DFT results

Within r²SCAN, CaAlAsO (P63mc, hexagonal) is found to have an averaged LO-phonon energy ELO of 47 meV.